| formula | space group | case | method | result |
|---|---|---|---|---|
| cubic Ta3As | Pm-3n, #223 | - | DFT-HSE06 | calculated band gap 0.00 eV |
| tetragonal Zr4CdGa | I422, #97 | uniaxial strain ε = +2% along [110] | DFT-PBEsol | density of states within about 0.2 eV of the Fermi energy 0.924 states/eV per atom; strain energy 2.586 meV atom⁻¹; uniaxial stress (tension positive) 2.244 GPa |